{"compound": "VZnLiO4", "space_group": "Pc, #7", "method": "G0W0@r2SCAN", "minimum direct G0W0 band gap (r2SCAN starting point) [eV]": 5.74, "difference between the direct and fundamental band gaps (G0W0 from r2SCAN) [eV]": 0.01}
{"compound": "ZnSb2O4", "space_group": "P4_2/mbc, #135", "method": "r2SCAN with independent particles and HSE06's gap", "electronic contribution to the relative permittivity at the independent-particle level": 4.42, "Abbe's number": 18.6, "spread of the absorption onset energy E_onset between polarisations [eV]": 0.09, "absorption coefficient at 589 nm [per μm]": 0.00}